Computed values

In<sub>2</sub>Al<sub>2</sub>As<sub>2</sub>PSb in Amm2, no. 38 was studied in PBEsol, where its energy of formation equals -0.23 eV/atom.
A substitutional As impurity at the S site (site 4 of 6) in monoclinic Mo1 Pd1 S6 Ti1 in Cm (substitution level 1/18) was studied in PBE+D3(BJ), where its density of states within about 0.4 eV of the Fermi level equals 0.283 states/eV per atom.
Within PBEsol, Zr<sub>Y</sub> in YSc<sub>2</sub>N<sub>3</sub> in C2/m, no. 12 (1 out of 5) is found to have a substitution energy of -1.22 eV.
ordered Zr<sub>0.5</sub>Ti<sub>0.5</sub>Si (100) in Pmn2<sub>1</sub>, no. 31 (t<sub>film</sub> = 5.6 Å) was studied in PBE, where its work function equals 3.65 eV.